First-principles data

monoclinic HfO2 [P21/c], Ca on Hf's site next to Ta on Hf's site, charge -2, spin 1/2, about C1 symmetry, nucleus: Hf with 7 O at 2.04 to 2.24 Å, 3.58 Å from the atom with the most spin by PBEsol on HSE06 geometries (remark: hardly checked against measurements for such a metal; the isotropic part lacks core polarization) → isotropic ¹⁷⁷Hf hyperfine coupling a 4.50 MHz, axial ¹⁷⁷Hf hyperfine coupling b (A∥ = a + 2b) -0.24 MHz